Calculated properties

When MgAl2O4(110) [Fd-3m] deposited on ZnAl2O4(110) [Fd-3m] is calculated with r²SCAN+rVV10, the ideal work of separation (W_sep) is 4.82 J/m2, the shortest nearest-neighbour distance across the interface is 1.91 Å and the interfacial dipole energy is -1.06 eV. When MgAl2O4(111) [Fd-3m] deposited on SrCu2O2(100) [I4_1/amd] is calculated with r²SCAN+rVV10, the ideal work of separation (W_sep) is 2.80 J/m2, the shortest nearest-neighbour distance across the interface is 1.72 Å and the interfacial dipole energy is -0.999 eV.